Formula, Space group, Case, Functional, Remark, Result, observed
Cd5HgSe6, R3, "phosphorus-for-selenium substitution (P_Se) (site 3 of 4), 1 in every 12 substituted", r²SCAN+D3(BJ), -, calculated widest gap near the Fermi level 0.741 eV; calculated gap between filled and empty levels 0.000 eV, -
Cs2GeSe4, P-1, -, GW (G0W0@PBE), -, calculated widest gap near the Fermi level 3.059 eV; calculated gap between filled and empty levels 3.059 eV, -
Ag4SnSiS2Te4, Cm, -, r2SCAN, -, formation energy -0.19 eV/atom, -
MgCd2Se2Te, P3m1, "(11-20) face, thickness t = 8.7 Å", rMS-RPBEl, -, ionization potential 5.57 eV, -
L10 NiFe, -, "niobium-for-nickel substitution (Nb_Ni), 1 in every 16 substituted", r2SCAN, -, lattice constant a 2.518 Å; lattice constant c 3.593 Å; mean distance from the doped site to its 12 nearest neighbours 2.610 Å; change in volume per atom 2.065 %, -
Sb2Se2S, -, two-dimensional structure, PBEsol, -, electron effective mass 0.15 m_e, -
tetragonal AgGaS2, -, -, GW (G0W0@HSE06), -, calculated widest gap near the Fermi level 2.403 eV; calculated gap between filled and empty levels 2.403 eV, band gap = 2.75 eV (chalcopyrite)
NiAs-type AuSn, -, "palladium-for-gold substitution (Pd_Au), 1 in every 16 substituted", PBEsol, -, substitution energy -0.70 eV, -
YZr4N4, I4/m, "(001) face, thickness t = 6.8 Å", HISS, -, density of states within about 0.2 eV of the Fermi level 0.237 states/eV per atom, -
FrGaS2, C2/c, "(001) face, thickness t = 10.9 Å", PBEsol, -, ionization potential 5.28 eV, -
Sc4CdZnO8, F-43m, "neutral zinc-on-scandium antisite (Zn_Sc), 28 atoms per supercell, pure elements as reference", PBEsol, -, formation energy 7.31 eV, -
BN, F-43m, "Co substituting for B, 1 in 27", r²SCAN+rVV10, -, net spin moment of the cell 2 μB; largest spin moment on one atom 1.483 μB, -
TiAuZnGa, Pmmm, -, PBEsol, -, density of states within about 0.4 eV of the Fermi level 0.585 states/eV per atom, -
Ta3RhCo8, P2/m, -, SOGGA, -, density of states within about 0.4 eV of the Fermi level 1.078 states/eV per atom, -
Sc2Cu10Ga13Si, Cm, -, PBEsol, -, density of states within about 0.4 eV of the Fermi level 0.266 states/eV per atom, -
Mg4Ru2IrAu, C2/m, -, PET-OMAD-S (machine-learned potential), -, volume 15.1 Å³/atom, -
Sr3AgIn, Cmcm, "(001) face, thickness t = 8.5 Å", r2SCAN, -, work function 2.93 eV, -
Ti3Se5, P-1, "neutral Se vacancy (site 4 of 5), 32-atom cell", LDA, -, density of states within about 0.4 eV of the Fermi level 0.784 states/eV per atom, -
WNi2, P6/mmm, "neutral W-on-Ni antisite, 36-atom cell, Ni-rich", HSE06, doubtful: it includes the strain energy of another functional's geometry, formation energy 1.24 eV, -
NiZn5, Amm2, -, HSE06, -, calculated band gap 0.00 eV, -
TiTaNb, P3m1, -, PBEsol, -, density of states within about 0.4 eV of the Fermi level 1.430 states/eV per atom, -
CoCu2Al4, R-3m, "neutral aluminum vacancy (V_Al) (next to 6 Al, 3 Co and 3 Cu), 28 atoms per supercell, pure elements as reference", PET-OMat-S (machine-learned potential), -, formation energy 1.74 eV, -
In6PAs5, Cm, -, SevenNet-0 (machine-learned potential), -, shear modulus (Hill average) 18.05 GPa; Young's modulus (Hill average) 47.56 GPa; highest zone-centre vibration of the computed cell 280.4 cm⁻¹; Poisson's ratio (Hill average) 0.317; Vickers hardness (empirical estimate) 2.726 GPa; longitudinal speed of sound in a polycrystal 3.593 km/s, -
MnPd2O6, P-31m, "neutral oxygen vacancy (V_O), 27-atom host supercell", PBEsol, -, net spin moment of the cell 9 μB; largest spin moment on one atom 2.918 μB, -
SrNiGe2, R-3m, "(11-20) surface, 6.0 Å film", LDA, -, work function 3.25 eV, -
Tl2HgGeTe4, I-42m, "(100) face, thickness t = 12.5 Å", HSE06, -, calculated smallest direct gap 1.262 eV, -
Y3MnAl3SiGe, P-6, -, PBEsol+SOC, -, calculated band gap 0.00 eV, -
Zr4NiZn3, P4/mmm, "(110) face, thickness t = 4.6 Å", HSE06, -, density of states within about 0.2 eV of the Fermi level 0.632 states/eV per atom, -
HfCoPt2, P4/mmm, -, PBEsol, -, elastic constant C13 178.8 GPa; elastic constant C33 388.5 GPa; elastic constant C44 149.4 GPa; largest spin moment on one atom 0.824 μB; Poisson's ratio (Hill average) 0.274, -
ScCuSnS3, P21/m, "Hg substituting for Cu, 1 in 6", TM, doubtful: it includes the strain energy of another functional's geometry, substitution energy 1.88 eV, -
In3PAs2, I-4m2, "(100) face, thickness t = 6.4 Å", HSE06, -, ionization potential 5.37 eV, -
Y6As2PTe3, P-1, "neutral phosphorus-on-arsenic antisite (P_As), 36 atoms per supercell, pure elements as reference", r2SCAN, -, formation energy -0.17 eV, -